Formula, Space group, Method, Calculated least direct gap [eV]
calcium magnesium oxide, "C2/c, No. 15", r²SCAN+U, 4.90
Be3CrMo2N6, Cm, HSE06, 1.41
YScF6, Fm-3m, HSE06, 9.37
TiO(SO3), "P21/c, No. 14", r²SCAN+U+rVV10, 2.49
potassium hexafluoroantimonate, "Fm-3m, No. 225", HSE06, 8.01
Ga3MoO6, "R-3, No. 148", r²SCAN+U, 2.74
BaCa2O3, "P3, No. 143", r2SCAN, 2.39
AlGe3N5, P63mc, r2SCAN, 2.21